Calculated properties

With r2SCAN-L, we obtain for FeCo4Pt5 in Pmmm (remark: doubtful: it includes the strain energy of another functional's geometry) a heat of formation of -0.1 eV per atom.

With DFT (r2SCAN), we obtain for Ga5Al2As4Sb3 in Cm a cell length a of 7.207 Å, a b of 4.155 Å and a c-axis lattice parameter of 23.92 Å.

Calculations on CaZn3PS2Cl in Immm with DFT (r2SCAN) yield a mass density of 3.986 g/cm^3, an average distance from each atom to its closest neighbor of 2.480 Å, a cell length a of 5.115 Å, a b of 5.523 Å, a c-axis lattice parameter of 10.82 Å and an average nearest-neighbor distance around Ca (CN = 6) of 2.724 Å.

With hybrid DFT (HSE06), we obtain for a Ga_{Cu} center (site 1 of 2) in kesterite Cu2ZnSnSe4 in I-4 (1 out of 8) (remark: doubtful) a substitution energy of 1.4 eV.